- Au2ZnGeS4 [I-4]: GGA-PBEsol Γ-point frequency of the computational cell's topmost phonon branch 347.9 cm⁻¹
- YSF [Pnma, No. 62]: r²SCAN formation energy -3.35 eV/atom